DFT results

VNb2Ta3N3 (Cm) was studied in r2SCAN, where its density of states within about 0.4 eV of the Fermi level equals 0.428 states/eV per atom and its energy of mixing from TaNbN and TaVN in the Cm structure equals 9.336 meV/atom.
Within PBEsol, a neutral silver antisite on the tantalum site in AgCo4Ta (F-43m) (supercell of 24 atoms) is found to have a density of states within about 0.4 eV of the Fermi level of 1.300 states/eV per atom, a spin polarisation near the Fermi level of -51.61 %, a net spin moment of the cell of 17.45 μB and a largest spin moment on one atom of 1.246 μB.
A neutral Sr vacancy in Sr2MgZn4Si3 (P-4m2) (30-atom cell) was studied in r2SCAN, where its density of states within about 0.4 eV of the Fermi level equals 0.280 states/eV per atom.
Within HSE06, B substituting for C (next to 4 Si) in WSi2C3 (P3m1) (1 in 12) is found to have a density of states within about 0.4 eV of the Fermi level of 0.189 states/eV per atom.
ordered Ba1.5Sr1.5LaIn4 (I4/mmm) was studied in HSEsol, where its density of states within about 0.4 eV of the Fermi level equals 0.503 states/eV per atom.
Within HSE12s, CoMgB (P4/nmm) is found to have a density of states within about 0.4 eV of the Fermi level of 0.177 states/eV per atom.
Within r2SCAN, a neutral Ca interstitial in SrCa2Zn2Si2 (R-3m) (28-atom cell) is found to have a density of states within about 0.4 eV of the Fermi level of 0.399 states/eV per atom.
Within PBEsol, zirconium incorporated on the hafnium sublattice (next to 4 C and 2 N) in NbHf2CN2 (I4mm) (1 in every 10 substituted) is found to have a density of states within about 0.4 eV of the Fermi level of 0.307 states/eV per atom.
Within r2SCAN, Ni2RhSi3 (P4/mmm) is found to have a density of states within about 0.4 eV of the Fermi level of 0.444 states/eV per atom.
Nb substituting for Ti (site 3 of 3) in TiWCN (P3) (1 in 9) was studied in r²SCAN+rVV10, where its density of states within about 0.4 eV of the Fermi level equals 0.313 states/eV per atom.
Within SCAN+rVV10, HfVGa (I4/mmm) is found to have a density of states within about 0.4 eV of the Fermi level of 0.870 states/eV per atom.
A neutral missing yttrium atom (next to 3 Pt and 3 Se) in Pt3Y8PSe4 (R-3m) (supercell of 32 atoms) was studied in optPBE-vdW, where its density of states within about 0.4 eV of the Fermi level equals 0.587 states/eV per atom.